r2SCAN on HSE06 geometries predicts that Nb(Ga) in wurtzite gallium(III) nitride (charge +1, spin 1/2, about C1 symmetry, nucleus: Ga with 4 N at 1.93 to 1.96 Å, 3.28 Å from the atom with the most spin, the lower in isotropic coupling's size of 2 such) has a ⁶⁹Ga quadrupolar coupling constant CQ of 10.2 MHz and a site spin magnetisation (Voronoi-cell integration) of 0.011 electrons.